DFT results

[PBEsol ΔSCF on r2SCAN+rVV10 geometries] fluorine-terminated m-HfO2(001) with a bridging F density of 7.6 nm⁻², C atom (bonded to 2 H, C and Zn) of intact adsorbed ZnEt2, 0.95 nm⁻² coverage (remark: not checked against measurements; one of several forms of this termination; the surface is metastable, as it has a lower form): ΔBE(C 1s) relative to C bonded to 2 H, C and Zn in gaseous ZnEt2 = -0.42 eV